Simulation summary

With PET-OMat-S (machine-learned potential), we obtain for Br5 Cl1 Rb2 Ru1 (space group I4mm, #107) (in the Cs₂RuClBr₅ lattice) (remark: without LO-TO splitting) a top zone-centre optical mode of 282 cm-1. With r2SCAN, we obtain for I1 K1 O6 Sr2 (space group R3̄, #148) (+1.5% equibiaxial strain in (112̄0)) a mean long-wavelength refractive index of 1.752.